Relaxed structures from a DFT study of 4H-SiC (P63mc) with Pb on 2.78% of the Si sites (1.3×10²¹ cm⁻³); periodic array of neutral dopants, site beside 4 C (hexagonal), at the undoped r2SCAN lattice

They can include metastable forms, forms that only their symmetry keeps from distorting, and reference structures, such as a clean host or a free molecule. Many lattices were held, and may come from another functional.

A doped cell (36 C, 1 Pb and 35 Si atoms), relaxed in r2SCAN on the undoped crystal's lattice:
72
Lattice="9.2335 0 0 -4.6167 7.9964 0 0 0 10.0772" pbc="T T T"
Pb 0 0 0.033
C -1.535 2.66 1.888
C 1.535 2.66 1.888
C 4.617 2.665 1.887
C -3.08 5.337 1.888
C 0 5.331 1.877
C 3.08 5.337 1.888
C -1.546 7.995 1.888
C 1.546 7.995 1.888
C 0 0 2.174
Si 3.078 1.777 2.52
Si 6.155 1.777 2.52
Si -1.538 4.443 2.512
Si 1.538 4.443 2.512
Si 4.617 4.442 2.52
Si 0 7.107 2.512
Si 0 1.802 2.585
Si -3.056 7.095 2.585
Si 3.056 7.095 2.585
C 3.077 1.777 4.414
C 6.156 1.777 4.414
C -1.536 4.444 4.4
C 1.536 4.444 4.4
C 4.617 4.443 4.414
C 0 7.105 4.4
C 0 1.798 4.459
C -3.06 7.098 4.459
C 3.06 7.098 4.459
Si -1.543 2.679 5.041
Si 1.543 2.679 5.041
Si 4.617 2.665 5.04
Si -3.069 5.321 5.041
Si 0 5.331 5.029
Si 3.069 5.321 5.041
Si -1.526 7.993 5.041
Si 1.526 7.993 5.041
Si 0 0 5.055
C -1.544 2.681 6.912
C 1.544 2.681 6.912
C 4.617 2.665 6.932
C -3.067 5.319 6.912
C 0 5.331 6.919
C 3.067 5.319 6.912
C -1.523 7.993 6.912
C 1.523 7.993 6.912
C 0 0 6.955
Si 1.573 0.908 7.52
Si 7.661 0.908 7.52
Si 0 3.553 7.548
Si -1.539 6.22 7.548
Si 1.539 6.22 7.548
Si 4.617 6.18 7.52
Si 4.617 0.888 7.562
Si 3.077 3.554 7.562
Si 6.156 3.554 7.562
C 1.734 1.001 9.365
C 7.5 1.001 9.365
C 0 3.549 9.446
C 4.617 5.994 9.365
C -1.543 6.222 9.446
C 1.543 6.222 9.446
C 4.617 0.888 9.455
C 3.077 3.554 9.455
C 6.156 3.554 9.455
Si 3.113 0.007 10.07
Si 6.121 0.007 10.07
Si 1.562 2.692 10.07
Si 4.617 2.665 10.076
Si 7.671 2.692 10.07
Si 0 5.331 10.067
Si 3.066 5.297 10.07
Si 6.167 5.297 10.07

A doped cell (36 C, 1 Pb and 35 Si atoms), relaxed in r2SCAN on the undoped crystal's lattice:
72
Lattice="9.2335 0 0 -4.6167 7.9964 0 0 0 10.0772" pbc="T T T"
Si -1.538 2.666 0.006
Si -3.076 5.33 0.006
Si 0 5.33 0.006
C 0.198 0.113 1.802
C 5.96 0.113 1.802
C 3.079 5.103 1.802
C 3.079 0.001 1.886
C 1.541 2.664 1.886
C 4.616 2.664 1.886
C 7.695 2.662 1.895
C 0.004 5.332 1.895
C 6.153 5.333 1.896
Si 0.029 1.801 2.515
Si 3.079 1.776 2.516
Si 6.128 1.801 2.515
Si -1.538 4.442 2.525
Si 1.533 4.405 2.515
Si 4.625 4.405 2.515
Si -3.041 7.119 2.515
Si -0.035 7.12 2.515
Pb 3.079 7.108 2.538
C 0 1.77 4.415
C 3.078 1.776 4.412
C 6.157 1.77 4.415
C -1.538 4.442 4.419
C 1.545 4.446 4.415
C 4.612 4.445 4.415
C -3.082 7.11 4.415
C 0.007 7.111 4.415
C 3.079 7.107 4.688
Si 3.079 0 5.036
Si 1.54 2.665 5.035
Si 4.617 2.665 5.035
Si 7.695 2.662 5.039
Si -3.079 5.332 5.039
Si 0.003 5.332 5.039
Si 0.022 0.012 5.105
Si 6.135 0.012 5.104
Si 3.078 5.306 5.105
C -1.538 2.664 6.929
C 1.538 2.666 6.917
C 4.619 2.666 6.917
C -3.078 5.331 6.929
C 0.002 5.331 6.929
C -1.538 7.995 6.918
C 0.019 0.01 6.974
C 6.138 0.01 6.974
C 3.079 5.31 6.974
Si 1.557 0.898 7.56
Si 4.6 0.898 7.561
Si 7.695 0.893 7.575
Si 3.079 3.534 7.56
Si 0.002 3.553 7.559
Si 6.155 3.553 7.559
Si -1.538 6.22 7.559
Si 1.535 6.216 7.575
Si 4.622 6.217 7.575
C 1.562 0.901 9.43
C 4.595 0.901 9.43
C 3.078 3.528 9.43
C 7.695 0.89 9.465
C 0.002 3.553 9.455
C 6.155 3.553 9.455
C -1.538 6.22 9.455
C 1.538 6.218 9.465
C 4.619 6.219 9.465
Si 0.034 0.019 10.041
Si 6.123 0.019 10.041
Si 3.078 5.292 10.041
Si 3.079 0.004 10.076
Si 1.543 2.663 10.076
Si 4.614 2.663 10.076
